formula	symmetry	method	net magnetic moment [μB per atom]
Na2LuSbTe4	P2/m, monoclinic	r²SCAN+D3	0.00
Rh2CuSi	P4/mmm	r²SCAN	0.00
Li5SiN3	C2221, orthorhombic	r²SCAN	0.00
CaRu2As2	I4/mmm, tetragonal	r²SCAN+rVV10	0.00
CsH3	R3m	r²SCAN+rVV10	0.00
MgMn2Pd4Sb	P4/mmm, tetragonal	r²SCAN	0.00
Nb2MoB2	Cmmm	GGA-PBE	0.00
FePdSn2O6	Cmmm, orthorhombic	r²SCAN+U	0.00